DFT results

Calculations on BeSiAsP [Cc] with AFQMC on cohesion (with the RPA's size correction) yield an AFQMC cohesive energy of 4.066 eV per atom and a correlation share of E_coh of 41 %.
With DFT-HSE06, we obtain for HfSi2O6 [C2/c] a theoretical energy gap of 7.44 eV.